Computed values

At the r2SCAN level, SnGa2ZnN4 in #7 shows a formation enthalpy of -0.37 eV/atom. At the r2SCAN+U fit to orders level, Al2Mn4B4O12Te in #121 (transition: Néel) shows a Néel temperature in the mean-field approximation from a fit to the energies of magnetic configurations of 37 K, a Curie–Weiss temperature ΘCW from exchange parameters fitted to magnetic orderings of -78 K, a magnon bandwidth from energy mapping of 5 meV and a magnon speed from a fit to the energies of magnetic configurations of 1.9 km s⁻¹.